Computed values

Formula & Space group & Case & Theory & Remark & Result \\
\hline
gaseous CH2(SiCl3)2 & - & name: bis(trichlorosilyl)methane & r²SCAN-D4//ωB97X-D3(BJ) & this method's mean absolute error is over its lab check's limit & vertical ionization energy 10.41 eV; adiabatic electron affinity 0.85 eV \\
monolayer WSe$_{2}$ on bilayer MoSe$_{2}$ in the AbA CaC AbA stacking configuration & - & sites lettered from the bottom, anions in capitals, strained to a common lattice & rev-vdW-DF2 with spin-orbit coupling & not checked against measurements & share of the conduction band minimum on layer 2 from the bottom 58 %; share of the conduction band minimum on layer 3 from the bottom 13 % \\
iridium (Ir) & Fm$\bar{3}$m, no. 225 & free-standing (100) slab, 0.77 nm thick,, 4 atomic layers, with 6.7 F atoms/nm² adsorbed in an ordered layer on the top face & r2SCAN meta-GGA & - & height of F above the film's highest atom 1.54 Å; shortest distance from adsorbed F to Ir 2.11 Å \\
CH$_{2}$* + O* -> CH* + OH* on Rh (211) & - & - & harmonic transition-state theory on optB88-vdW//rev-vdW-DF2 & the same calculation in rev-vdW-DF2 missed its lab check on barriers & log10 of the forward rate constant in s⁻¹ (200 °C, per site at unit coverages) 2.4; log10 of the forward rate constant in s⁻¹ (300 °C, per site at unit coverages) 4.1; log10 of the forward rate constant in s⁻¹ (400 °C, per site at unit coverages) 5.3; log10 of the backward rate constant in s⁻¹ (300 °C, per site at unit coverages) -0.3 \\